Computed values

Within OFR2, Au5 La1 (F-43m) is found to have a near-Fermi-level density of states (DOS, window half-width ≈ 0.2 eV) of 0.519 states/eV per atom. Co1 In1 Rh2 (I4/mmm) was studied in r2SCAN (remark: doubtful: the cell isn't fully relaxed), where its near-Fermi-level density of states (DOS, window half-width ≈ 0.2 eV) equals 0.799 states/eV per atom, its average electron speed at the Fermi level equals 2.038 10⁵ m/s, its spin polarisation of the electronic states near the Fermi level equals -76.00 %, its Hill-averaged shear modulus G<sub>H</sub> equals 68.27 GPa, its Hill-averaged Young's modulus equals 182.6 GPa and its single-crystal elastic constant C11 equals 272.0 GPa. Within rSCAN, Ba1 Cu2 P2 Zn1 (P-3m1) is found to have a near-Fermi-level density of states (DOS, window half-width ≈ 0.2 eV) of 0.077 states/eV per atom. YPt2B2C (I4/mmm) (-1% uniaxial strain along [001]) was studied in PBEsol, where its near-Fermi-level density of states (DOS, window half-width ≈ 0.2 eV) equals 0.357 states/eV per atom, its total energy per atom referenced to zero strain equals 1.267 meV per atom and its axial stress under uniaxial loading (tensile positive) equals -3.124 GPa. Within WC, Au3 Bi1 (I4/mmm) is found to have a near-Fermi-level density of states (DOS, window half-width ≈ 0.2 eV) of 0.429 states/eV per atom and an average electron speed at the Fermi level of 6.632 10⁵ m/s. Within r2SCAN, NiGe (C2/m) is found to have a near-Fermi-level density of states (DOS, window half-width ≈ 0.2 eV) of 0.364 states/eV per atom. Ge1 Pt4 S4 Se1 (R3m) was studied in N12, where its near-Fermi-level density of states (DOS, window half-width ≈ 0.2 eV) equals 0.497 states/eV per atom. Mo1 Nb5 Sn2 (P-4m2) was studied in SOGGA11, where its near-Fermi-level density of states (DOS, window half-width ≈ 0.2 eV) equals 1.142 states/eV per atom. Within r2SCAN, Al1 Fe3 Pt4 (Pmmm) is found to have a near-Fermi-level density of states (DOS, window half-width ≈ 0.2 eV) of 0.501 states/eV per atom, a spin polarisation of the electronic states near the Fermi level of -57.22 %, a largest atomic spin magnetic moment of 3.316 μ_B and an element-resolved orbital moment for the most magnetic element of 0.065 μ_B. Cd4 Sn1 Te5 (R-3m) was studied in rMS-RPBEl, where its near-Fermi-level density of states (DOS, window half-width ≈ 0.2 eV) equals 0.178 states/eV per atom. Ag3Au3O4 (R-3m) (+3.6% uniaxial strain along [0001]) was studied in PBEsol, where its near-Fermi-level density of states (DOS, window half-width ≈ 0.2 eV) equals 0.715 states/eV per atom, its total energy per atom referenced to zero strain equals 3.254 meV per atom and its axial stress under uniaxial loading (tensile positive) equals 1.904 GPa. Within HSE06, Ag2 Ni5 Sb1 (I4/mmm) is found to have a near-Fermi-level density of states (DOS, window half-width ≈ 0.2 eV) of 0.403 states/eV per atom. S3 Se1 V1 Zr1 (Pm) was studied in optB88-vdW+SOC, where its near-Fermi-level density of states (DOS, window half-width ≈ 0.2 eV) equals 0.523 states/eV per atom, its largest atomic spin magnetic moment equals 1.100 μ_B and its largest absolute orbital contribution to an atom's magnetic moment equals 0.029 μ_B. Ag1 Nb1 Pd1 (I4mm) (on the lattice of ZrPdAg) was studied in rSCAN (remark: doubtful: the average over energy may be far from the value at the Fermi level itself, and can even change the other way), where its near-Fermi-level density of states (DOS, window half-width ≈ 0.2 eV) equals 0.641 states/eV per atom. Co3 Ir1 (Imm2) (-0.8% biaxial strain in the (001) plane) was studied in HSE06 (remark: doubtful: the cells may be in different spin or electronic states, so their differences needn't come from the stated change), where its near-Fermi-level density of states (DOS, window half-width ≈ 0.2 eV) equals 0.442 states/eV per atom, its spin polarisation of the electronic states near the Fermi level equals -29.14 % and its largest atomic spin magnetic moment equals 2.139 μ_B. rock-salt yttrium antimonide (Fm-3m) was studied in HSE06, where its near-Fermi-level density of states (DOS, window half-width ≈ 0.2 eV) equals 0.093 states/eV per atom. Al7 Lu3 (Cmmm) was studied in HSE06, where its near-Fermi-level density of states (DOS, window half-width ≈ 0.2 eV) equals 0.455 states/eV per atom. A15 V3Si (Pm-3n) (+0.5% uniaxial strain along [110]) was studied in SCAN+rVV10, where its near-Fermi-level density of states (DOS, window half-width ≈ 0.2 eV) equals 1.435 states/eV per atom. Nb1 Sn2 Te6 (C2/m) was studied in rev-vdW-DF2, where its near-Fermi-level density of states (DOS, window half-width ≈ 0.2 eV) equals 0.628 states/eV per atom. Within r2SCAN, Hf1 Pd4 Sn3 (R-3m) (on the lattice of HfPd4Al3) is found to have a near-Fermi-level density of states (DOS, window half-width ≈ 0.2 eV) of 0.356 states/eV per atom. Within vdW-DF-C09, Sc3 Sn1 (Pm-3m) is found to have a near-Fermi-level density of states (DOS, window half-width ≈ 0.2 eV) of 1.951 states/eV per atom and an average electron speed at the Fermi level of 1.970 10⁵ m/s. Within rev-vdW-DF2, Cu2 Ga1 In1 Pd4 (I4/mmm) is found to have a near-Fermi-level density of states (DOS, window half-width ≈ 0.2 eV) of 0.211 states/eV per atom. Within AM05, Ti4GaSn (P-6m2) (+0.5% biaxial strain in the (0001) plane) is found to have a near-Fermi-level density of states (DOS, window half-width ≈ 0.2 eV) of 1.067 states/eV per atom. Fe5 In1 (Cmmm) was studied in BEEF-vdW, where its near-Fermi-level density of states (DOS, window half-width ≈ 0.2 eV) equals 0.783 states/eV per atom, its spin polarisation of the electronic states near the Fermi level equals -42.95 % and its largest atomic spin magnetic moment equals 2.483 μ_B.